Within r²SCAN with HSE06 band edges, Li on Hg's site in HgCd2O3 [R-3m] (in equilibrium with the phases into which the crystal would decompose) (remark: further charges may be stable) is found to have a formation energy for E$_{F}$ in the middle of the band gap of 2.11 eV. Substitutional Li on the Mg site ($\mathrm{Li_{Mg}}$) in Ba1 Mg2 P2 [P$\bar{3}$m1, trigonal] (Δμ at the growth limit of lowest defect ΔH$_{f}$) was studied in r²SCAN+rVV10 with HSE06 band edges (remark: further charges may be stable), where its formation energy for E$_{F}$ in the middle of the band gap equals 0.50 eV. Within r²SCAN with HSE06 band edges, a Cu antisite on the Y site ($\mathrm{Cu_{Y}}$) in Cu3 Sb4 Y3 [I$\bar{4}$3d, cubic] (Δμ at the growth limit of lowest defect ΔH$_{f}$) (remark: further charges may be stable) is found to have a formation energy for E$_{F}$ in the middle of the band gap of 1.37 eV. Substitutional B on the C site ($\mathrm{B_{C}}$) in C1 F2 Sc2 [P$\bar{3}$m1, trigonal] (Δμ at the growth limit of lowest defect ΔH$_{f}$) was studied in r²SCAN+rVV10 with HSE06 band edges, where its formation energy for E$_{F}$ in the middle of the band gap equals 1.42 eV.